formula  space group  method  remark  result
In2ZrBr6  P4/mnc  r2SCAN+rVV10  -  energy to give off solid Br 1.60 eV per atom; mass that the first step gives off as Br 30.0 %
Hf₂Br₆Cl  C2, No. 5  r2SCAN+rVV10  the crystal is unstable  energy to give off solid Br 1.76 eV per atom
tetragonal K₂TeBr₆  -  r2SCAN+rVV10  -  energy to give off solid Br 0.60 eV per atom; mass that the first step gives off as Br 46.6 %
AlBi₂Te₂Br₅  P-1, No. 2  r2SCAN+D4  the crystal is unstable  energy to give off solid Br 1.14 eV per atom